First-principles data

r2SCAN + transition-state theory with r2SCAN vibrations run on single Si vacancy at the mixed Rh/Si-terminated RhSi(101) surface (MnP type), lowest-energy displacement pattern found for the top atoms in the termination's own unit cell (remark: this method missed its lab check on pure metals' adatoms; uses lower magnetic states in which it wasn't relaxed) finished: decimal logarithm of the defect diffusivity in cm²/s for surface migration along [010] at 300 °C = -7.5, decimal logarithm of the thickness-weighted surface mass diffusivity δD in cm³/s at 100 °C, [010] direction, in the stoichiometric crystal = -30.2, decimal logarithm of the thickness-weighted surface mass diffusivity δD in cm³/s at 300 °C, [010] direction, in the stoichiometric crystal = -23.4, decimal logarithm of the thickness-weighted surface mass diffusivity δD in cm³/s at 400 °C, [010] direction, in the stoichiometric crystal = -21.5
RPBE + transition-state theory with r2SCAN vibrations run on Rh in Fm-3m, Rh divacancy (remark: the same calculation in r2SCAN missed its lab check on diffusion in compounds, but not in pure metals) finished: log10(D_defect / cm² s⁻¹) at 300 °C = -10.6
RPBE + transition-state theory with r2SCAN vibrations run on vacancy on the hcp Ru(10-11) surface, bulk-truncated surface, most stable termination (remark: the same calculation in r2SCAN missed its lab check on pure metals' adatoms) finished: decimal logarithm of the defect diffusivity in cm²/s for surface migration along [010] at 300 °C = -10.8, log10 of the surface diffusion coefficient for mass transport times layer thickness, δD_s in cm³/s, along [010] at 100 °C = -38.1, log10 of the surface diffusion coefficient for mass transport times layer thickness, δD_s in cm³/s, along [010] at 300 °C = -28.0, log10 of the surface diffusion coefficient for mass transport times layer thickness, δD_s in cm³/s, along [010] at 400 °C = -25.2
r2SCAN + transition-state theory with r2SCAN vibrations run on diplatinum silicide (Pt₂Si) in #139, complex of one Si atom on an Pt site and one Pt vacancy (remark: this method missed its lab check on diffusion in compounds; a lower path may exist) finished: log10 of the defect diffusivity in the basal plane in cm²/s at 300 °C = -10.3
r2SCAN + transition-state theory with r2SCAN vibrations run on Si vacancy on Mo/Si-terminated A15 Mo3Si(100), bulk-truncated surface, most stable termination (remark: this method missed its lab check on pure metals' adatoms; a lower path may exist) finished: decimal logarithm of the defect diffusivity D_def in cm²/s at 300 °C for the slower of two mutually perpendicular directions in the surface plane = -35.4, log10 δD (surface mass transport, cm³/s, 100 °C, slower of two perpendicular surface axes, stoichiometric crystal) = -101.3, log10 δD (surface mass transport, cm³/s, 300 °C, slower of two perpendicular surface axes, stoichiometric crystal) = -68.2, log10 δD (surface mass transport, cm³/s, 400 °C, slower of two perpendicular surface axes, stoichiometric crystal) = -59.1
r2SCAN + transition-state theory with r2SCAN vibrations run on HfAl in #63, Hf vacancy (remark: this method missed its lab check on diffusion in compounds; uses lower magnetic states in which it wasn't relaxed) finished: log10 of the defect diffusion coefficient along the c axis in cm²/s at 300 °C = -18.1
r2SCAN + transition-state theory with r2SCAN vibrations run on Zr₄Al₃ in #191, Al vacancy (remark: this method missed its lab check on diffusion in compounds; a lower path may exist) finished: log10 of the defect diffusion coefficient along the c axis in cm²/s at 300 °C = -57.7
RPBE + transition-state theory with r2SCAN vibrations run on the Ta adatom on Si/Ta-terminated C40 TaSi2(11-20), ideal cut, lowest-energy termination (remark: the same calculation in r2SCAN missed its lab check on pure metals' adatoms; a lower path may exist; this ideal face wouldn't be stable in equilibrium) finished: log10 of the surface-defect hopping diffusivity in cm²/s at 300 °C, transverse to [001] = -26.5, log₁₀ δD (surface mass transport, cm³/s, 100 °C, across [001], stoichiometric) = -60.2, log₁₀ δD (surface mass transport, cm³/s, 300 °C, across [001], stoichiometric) = -42.3, log₁₀ δD (surface mass transport, cm³/s, 400 °C, across [001], stoichiometric) = -37.3
r2SCAN + transition-state theory with r2SCAN vibrations run on Pd adatom on the Pd-terminated (11-20) surface of Fe₂P-type Pd₂Si, bulk-truncated surface, most stable termination (remark: this method missed its lab check on pure metals' adatoms; the vibrations may not be converged with the k-points; a lower path may exist; this ideal face wouldn't be stable in equilibrium; the crystal distorts easily, so it may depend on the cell; may be far off, as the crystal is nearly unstable; an unusually small prefactor, for which the harmonic approximation is untested) finished: log10 of the surface-defect hopping diffusivity in cm²/s at 300 °C, transverse to [001] = -13.9
PBEsol + transition-state theory with r2SCAN vibrations run on ScAl in Pm-3m, interstitial Sc (remark: the same calculation in r2SCAN missed its lab check on diffusion in compounds; its lowest form is Sc on Al's site plus Al interstitial; a lower path may exist) finished: log10(D_defect / cm² s⁻¹) at 300 °C = -11.5
PBEsol + transition-state theory with r2SCAN vibrations run on Si adatom on the Si-terminated C54 TiSi₂(111) surface, ideal cut, with a the shortest axis and c the longest (remark: the same calculation in r2SCAN missed its lab check on pure metals' adatoms; another, rearranged cut of this plane is lower; the path runs obliquely to this direction) finished: log10 of the surface-defect hopping diffusivity in cm²/s at 300 °C, transverse to [-110] = -6.4, log₁₀ δD (surface mass transport, cm³/s, 100 °C, across [-110], stoichiometric) = -22.1, log₁₀ δD (surface mass transport, cm³/s, 300 °C, across [-110], stoichiometric) = -17.9, log₁₀ δD (surface mass transport, cm³/s, 400 °C, across [-110], stoichiometric) = -16.7
PBEsol + transition-state theory with r2SCAN vibrations run on single Si vacancy at the mixed Ru/Si-terminated RuSi(211) surface (CsCl type), unreconstructed surface (remark: the same calculation in r2SCAN missed its lab check on pure metals' adatoms; this ideal face wouldn't be stable in equilibrium) finished: decimal logarithm of the defect diffusivity in cm²/s for surface migration along [01-1] at 300 °C = -14.1, decimal logarithm of the thickness-weighted surface mass diffusivity δD in cm³/s at 100 °C, [01-1] direction, in the stoichiometric crystal = -55.4, decimal logarithm of the thickness-weighted surface mass diffusivity δD in cm³/s at 300 °C, [01-1] direction, in the stoichiometric crystal = -39.7, decimal logarithm of the thickness-weighted surface mass diffusivity δD in cm³/s at 400 °C, [01-1] direction, in the stoichiometric crystal = -35.3
r2SCAN + transition-state theory with r2SCAN vibrations run on Al vacancy on the Al-terminated (101) surface of I4/mmm Al₄Ca, bulk-truncated surface, most stable termination (remark: this method missed its lab check on pure metals' adatoms; this ideal face wouldn't be stable in equilibrium) finished: log10 of the surface-defect hopping diffusivity in cm²/s at 300 °C, transverse to [010] = -6.3, log₁₀ δD (surface mass transport, cm³/s, 100 °C, across [010], stoichiometric) = -21.3, log₁₀ δD (surface mass transport, cm³/s, 300 °C, across [010], stoichiometric) = -16.4, log₁₀ δD (surface mass transport, cm³/s, 400 °C, across [010], stoichiometric) = -15.0
PBEsol + transition-state theory with r2SCAN vibrations run on OsSi in Pm-3m, Si vacancy (remark: the same calculation in r2SCAN missed its lab check on diffusion in compounds) finished: log10(D_defect / cm² s⁻¹) at 300 °C = -20.0
r2SCAN + transition-state theory with r2SCAN vibrations run on titanium trialuminide (Al₃Ti) in #139, interstitial Ti, D0_22 structure (remark: this method missed its lab check on diffusion in compounds; its lowest form is Ti on Al's site plus Al interstitial; uses lower magnetic states in which it wasn't relaxed) finished: log10 of the defect diffusion coefficient along the c axis in cm²/s at 300 °C = -19.2
RPBE + transition-state theory with r2SCAN vibrations run on zirconium trialuminide (Al₃Zr) in #221, complex of one Al atom on an Zr site and one Zr vacancy (remark: the same calculation in r2SCAN missed its lab check on diffusion in compounds) finished: log10(D_defect / cm² s⁻¹) at 300 °C = -28.0
PBEsol + transition-state theory with r2SCAN vibrations run on ZrAl in Cmcm, Al on Zr's site paired with one Zr vacancy (remark: the same calculation in r2SCAN missed its lab check on diffusion in compounds; its lowest form is Al vacancy plus 2 × Al on Zr's site) finished: log₁₀ of the defect's own diffusivity parallel to a (cm²/s, not multiplied by defect concentration) at 300 °C = -18.0
r2SCAN + transition-state theory with r2SCAN vibrations run on surface Al vacancy on Al/Ni-terminated NiAl(110) (CsCl structure), unreconstructed surface (remark: this method missed its lab check on pure metals' adatoms) finished: log10 of the surface-defect hopping diffusivity in cm²/s at 300 °C, transverse to [001] = -17.6, log₁₀ δD (surface mass transport, cm³/s, 100 °C, across [001], stoichiometric) = -56.9, log₁₀ δD (surface mass transport, cm³/s, 300 °C, across [001], stoichiometric) = -40.2, log₁₀ δD (surface mass transport, cm³/s, 400 °C, across [001], stoichiometric) = -35.6
RPBE + transition-state theory with r2SCAN vibrations run on surface vacancy in fcc Ir(311), unreconstructed surface (remark: the same calculation in r2SCAN missed its lab check on pure metals' adatoms) finished: decimal logarithm of the defect diffusivity in cm²/s for surface migration along [0-11] at 300 °C = -17.0, log10 of the surface diffusion coefficient for mass transport times layer thickness, δD_s in cm³/s, along [0-11] at 100 °C = -40.4, log10 of the surface diffusion coefficient for mass transport times layer thickness, δD_s in cm³/s, along [0-11] at 300 °C = -29.5, log10 of the surface diffusion coefficient for mass transport times layer thickness, δD_s in cm³/s, along [0-11] at 400 °C = -26.5
RPBE + transition-state theory with r2SCAN vibrations run on Ni vacancy at the Si-terminated NiSi(011) surface (MnP structure), bulk-truncated surface, most stable termination (remark: the same calculation in r2SCAN missed its lab check on pure metals' adatoms; a lower path may exist) finished: decimal logarithm of the defect diffusivity in cm²/s for surface migration along [100] at 300 °C = -10.0, decimal logarithm of the thickness-weighted surface mass diffusivity δD in cm³/s at 100 °C, [100] direction, in the stoichiometric crystal = -31.5, decimal logarithm of the thickness-weighted surface mass diffusivity δD in cm³/s at 300 °C, [100] direction, in the stoichiometric crystal = -23.1, decimal logarithm of the thickness-weighted surface mass diffusivity δD in cm³/s at 400 °C, [100] direction, in the stoichiometric crystal = -20.8
r2SCAN + transition-state theory with r2SCAN vibrations run on Al adatom on Al-terminated D513 Ni2Al3(10-10), bulk-truncated surface, most stable termination (remark: this method missed its lab check on pure metals' adatoms) finished: decimal logarithm of the defect diffusivity in cm²/s for surface migration along [010] at 300 °C = -7.8, decimal logarithm of the thickness-weighted surface mass diffusivity δD in cm³/s at 100 °C, [010] direction, in the stoichiometric crystal = -20.9, decimal logarithm of the thickness-weighted surface mass diffusivity δD in cm³/s at 300 °C, [010] direction, in the stoichiometric crystal = -16.9, decimal logarithm of the thickness-weighted surface mass diffusivity δD in cm³/s at 400 °C, [010] direction, in the stoichiometric crystal = -15.8
RPBE + transition-state theory with r2SCAN vibrations run on Si vacancy on Ni-terminated δ-Ni2Si(100), bulk-truncated surface, most stable termination (remark: the same calculation in r2SCAN missed its lab check on pure metals' adatoms; its lowest form is Ni vacancy plus Ni on Si's site; a lower path may exist) finished: decimal logarithm of the defect diffusivity in cm²/s for surface migration along [010] at 300 °C = -13.8, decimal logarithm of the thickness-weighted surface mass diffusivity δD in cm³/s at 100 °C, [010] direction, in the stoichiometric crystal = -46.3, decimal logarithm of the thickness-weighted surface mass diffusivity δD in cm³/s at 300 °C, [010] direction, in the stoichiometric crystal = -33.7, decimal logarithm of the thickness-weighted surface mass diffusivity δD in cm³/s at 400 °C, [010] direction, in the stoichiometric crystal = -30.3
RPBE + transition-state theory with r2SCAN vibrations run on Ru₂Si in #62, Ru vacancy (remark: the same calculation in r2SCAN missed its lab check on diffusion in compounds) finished: log₁₀ of the defect's own diffusivity parallel to b (cm²/s, not multiplied by defect concentration) at 300 °C = -13.8
r2SCAN + transition-state theory with r2SCAN vibrations run on Al surface vacancy on Al-terminated D0_22-Al₃Nb(001), bulk-truncated surface, most stable termination (remark: this method missed its lab check on pure metals' adatoms; uses lower magnetic states in which it wasn't relaxed; this ideal face wouldn't be stable in equilibrium) finished: log₁₀(D_d / cm² s⁻¹) at 300 °C = -6.0
PBEsol + transition-state theory with r2SCAN vibrations run on surface Sc vacancy on Sc/Si-terminated ScSi(010) (CrB structure), bulk-truncated surface, most stable termination (remark: the same calculation in r2SCAN missed its lab check on pure metals' adatoms) finished: decimal logarithm of the defect diffusivity in cm²/s for surface migration along [001] at 300 °C = -28.0, decimal logarithm of the thickness-weighted surface mass diffusivity δD in cm³/s at 100 °C, [001] direction, in the stoichiometric crystal = -59.5, decimal logarithm of the thickness-weighted surface mass diffusivity δD in cm³/s at 300 °C, [001] direction, in the stoichiometric crystal = -41.9, decimal logarithm of the thickness-weighted surface mass diffusivity δD in cm³/s at 400 °C, [001] direction, in the stoichiometric crystal = -37.0
RPBE + transition-state theory with r2SCAN vibrations run on Cu₂Al₃ in #164, complex of one Cu atom on an Al site and one Al vacancy (remark: the same calculation in r2SCAN missed its lab check on diffusion in compounds; its lowest form is Cu vacancy plus 2 × Cu on Al's site; a lower path may exist) finished: log10 of the defect diffusivity in the basal plane in cm²/s at 300 °C = -11.7
r2SCAN + transition-state theory with r2SCAN vibrations run on lutetium adatom on a (001)-oriented, Lu/Si-terminated surface of CrB-structure LuSi, unreconstructed surface (remark: this method missed its lab check on pure metals' adatoms; uses lower magnetic states in which it wasn't relaxed; this ideal face wouldn't be stable in equilibrium) finished: decimal logarithm of the defect diffusivity in cm²/s for surface migration along [100] at 300 °C = -15.5, decimal logarithm of the thickness-weighted surface mass diffusivity δD in cm³/s at 100 °C, [100] direction, in the stoichiometric crystal = -52.9, decimal logarithm of the thickness-weighted surface mass diffusivity δD in cm³/s at 300 °C, [100] direction, in the stoichiometric crystal = -37.7, decimal logarithm of the thickness-weighted surface mass diffusivity δD in cm³/s at 400 °C, [100] direction, in the stoichiometric crystal = -33.5
PBEsol + transition-state theory with r2SCAN vibrations run on vanadium trialuminide (Al₃V) in #139, interstitial vanadium, D0_22 structure (remark: the same calculation in r2SCAN missed its lab check on diffusion in compounds; a lower path may exist) finished: log10 of the defect diffusion coefficient along the c axis in cm²/s at 300 °C = -18.4
PBEsol + transition-state theory with r2SCAN vibrations run on isolated Zr adatom on C49-type ZrSi₂(021) with Si termination, unreconstructed surface (remark: the same calculation in r2SCAN missed its lab check on pure metals' adatoms; a lower form of the defect may exist; another, rearranged cut of this plane is lower; this ideal face wouldn't be stable in equilibrium) finished: decimal logarithm of the defect diffusivity in cm²/s for surface migration along [100] at 300 °C = -14.3, decimal logarithm of the thickness-weighted surface mass diffusivity δD in cm³/s at 100 °C, [100] direction, in the stoichiometric crystal = -53.9, decimal logarithm of the thickness-weighted surface mass diffusivity δD in cm³/s at 300 °C, [100] direction, in the stoichiometric crystal = -38.3, decimal logarithm of the thickness-weighted surface mass diffusivity δD in cm³/s at 400 °C, [100] direction, in the stoichiometric crystal = -34.0
r2SCAN + transition-state theory with r2SCAN vibrations run on ZrSi in Cmcm, Si on Zr's site paired with one Zr vacancy (remark: this method missed its lab check on diffusion in compounds; a lower path may exist) finished: log₁₀ of the defect's own diffusivity parallel to a (cm²/s, not multiplied by defect concentration) at 300 °C = -26.4
PBEsol + transition-state theory with r2SCAN vibrations run on Al adatom on Al-terminated L10 TiAl(001), bulk-truncated surface, most stable termination (remark: the same calculation in r2SCAN missed its lab check on pure metals' adatoms) finished: log₁₀(D_d / cm² s⁻¹) at 300 °C = -9.6, log10 of the surface mass-transport diffusivity δD (cm³/s) at 100 °C, stoichiometric crystal = -29.8, log10 of the surface mass-transport diffusivity δD (cm³/s) at 300 °C, stoichiometric crystal = -22.7, log10 of the surface mass-transport diffusivity δD (cm³/s) at 400 °C, stoichiometric crystal = -20.7
r2SCAN + transition-state theory with r2SCAN vibrations run on the Si vacancy on Hf/Si-terminated FeB-type HfSi(001), ideal cut, lowest-energy termination (remark: this method missed its lab check on pure metals' adatoms; uses lower magnetic states in which it wasn't relaxed; this ideal face wouldn't be stable in equilibrium) finished: decimal logarithm of the defect diffusivity in cm²/s for surface migration along [010] at 300 °C = -21.4, decimal logarithm of the thickness-weighted surface mass diffusivity δD in cm³/s at 100 °C, [010] direction, in the stoichiometric crystal = -61.8, decimal logarithm of the thickness-weighted surface mass diffusivity δD in cm³/s at 300 °C, [010] direction, in the stoichiometric crystal = -43.2, decimal logarithm of the thickness-weighted surface mass diffusivity δD in cm³/s at 400 °C, [010] direction, in the stoichiometric crystal = -38.1